## Ca3IrSi3 [No. 63]
DFT-r2SCAN results
formation energy: -0.69 eV per atom

## Y2Tc2C3 [No. 12]
linear response in r2SCAN results
electron-phonon coupling λ: 0.47

## ZrNbSi [No. 139]
DFT-PBEsol results
density: 6.65 g/cm³
energy above competing phases: -32 meV/atom
states at Fermi level: 0.45 per eV per atom

## Pd3Pb2Sb [P63/mmc]
r2SCAN+rVV10 results
formation energy: -0.34 eV per atom

## CuMgP2O7 [No. 14], temperature: 300
Boltzmann equation in the hybrid HSE06 results
remark: without scattering by spins
mean lattice thermal conductivity in HSE06 at 300 K: 3.54 W/(m K)
lattice thermal conductivity in its worst direction at 300 K by the Boltzmann equation in HSE06: 2.00 W/(m K)
ratio of the best direction's lattice thermal conductivity to the worst's at 300 K by the Boltzmann equation in HSE06: 2.51

## Ho6WO12 [R-3]
DFT-r2SCAN results
density: 9.00 g/cm³
energy above competing phases: -16 meV/atom

## La2SiO5(10-1) surface [No. 14]
DFT-r2SCAN results
ionization energy: 6.00 eV

## La2Si3O9 [P63/m]
DFT-HSE06 results
calculated band gap: 6.11 eV

## BaSiO3 [No. 2]
DFT-r2SCAN results
magnetic moment: 0.00 μB per atom

## SrTi5O11 [No. 14]
r2SCANh results
static dielectric constant: 43.5

## α-Mg2SiO4
r2SCAN+rVV10 results
bulk modulus: 135 GPa
experiment: bulk modulus = 128 GPa (forsterite, ultrasonic)

## cristobalite-like GeSe2 [No. 122]
r2SCAN's bands fitted to HSE06's (with spin-orbit coupling) results
band gap of the bands used, in HSE06 with spin-orbit coupling: 2.29 eV

## Ga4SnSb2Se [No. 82]
r2SCAN+rVV10 results
bulk modulus: 53 GPa

## Ca2Sb2O7 [No. 227]
DFT-r2SCAN results
density: 5.23 g/cm³
energy above competing phases: 27 meV/atom
cohesive energy: 4.98 eV/atom

## Ta5V [Cmmm]
DFT-r2SCAN results
ratio of the second-greatest to the greatest of the three principal plasma energies: 0.83
share of sunlight that a flat surface absorbs: 34 %
transmittance of daylight through a film 200 nm thick: 0.00 %
plasmonic quality −ε1/ε2 at 555 nm: 0.00
reflectance at 555 nm: 46 %
contrast of the reflectance between polarisations at 555 nm: 2 points

## TbScAgGa3(01-12) surface [No. 156]
DFT-r2SCAN results
surface energy: 1.22 J/m²

## ZrTi2N [No. 65]
DFT-r2SCAN results
width of the hyperbolic range of photon energy: 0.00 eV
chroma C*: 7
lightness L*: 80
redness a*: -1
yellowness b*: 7
least plasma energy over polarisations: 2.71 eV

## YMoO3 [No. 62]
Boltzmann equation in r2SCAN results
share of the lattice thermal conductivity that is tunnelling between modes at 300 K by the Boltzmann equation in r2SCAN: 18.05 %
mean width of the phonons, as a share of their frequency, at 300 K by the Boltzmann equation in r2SCAN: 3.51 %

## K2ZnTe2 [Ibam]
r2SCAN+rVV10 results
shear modulus: 9 GPa
Young's modulus: 24 GPa

## Sc4GaO [Cmcm]
DFT-r2SCAN results
formation energy: -1.27 eV per atom

## Ti2AlSi3 [No. 38]
DFT-PBEsol results
volume: 14.3 Å³ per atom

## NiIrSi(013) surface [No. 62], without spin polarization
DFT-r2SCAN results
work function: 5.01 eV

## Ho5SiSe5 [C2/m], (001) surface
DFT-r2SCAN results
surface energy: 0.77 J/m²

## ZrSiTe [P4/nmm]
rev-vdW-DF2 results
density: 6.28 g/cm³
energy above competing phases: -48 meV/atom
states at Fermi level: 0.16 per eV per atom
experiment: density = 6.309 g/cm³ (tetragonal, X-ray density from lattice parameters)